Q: What does GGA-PBEsol give for antiperovskite Mn3GaC [Pm-3m] (spins alternating (111) planes)?
A: The average DOS within approximately ±0.4 eV of the Fermi level is 0.861 states/eV per atom, the largest local spin magnetic moment μ_spin is 1.511 Bohr magnetons and the energy relative to the FM-initialized state is 13.02 meV per Mn atom.
Measurements on Mn3GaC (cubic perovskite type, Pm-3m) find an ordered moment of 1.8 μB (for Mn, 4.2 K, antiferromagnetic state, neutron diffraction).

Q: What does PBE+D3(BJ) give for Au2SO4 [Fddd] (on the lattice of Ag2SO4)?
A: The calculated electronic band gap is 0.00 eV.

Q: What does PBEsol0 give for LiCNS [P63mc]?
A: The calculated direct band gap is 6.414 eV.

Q: What does GGA-PBE give for Fe4Co3Ni [Cmmm] (-1.5% uniaxial strain along [010])?
A: The average DOS within approximately ±0.2 eV of the Fermi level is 1.002 states/eV per atom, the spin polarization around the Fermi energy is -70.53 %, the largest local spin magnetic moment μ_spin is 2.752 Bohr magnetons, the energy relative to the unstrained structure is 0.693 meV per atom and the σ_uniaxial (tensile > 0) is -1.237 GPa.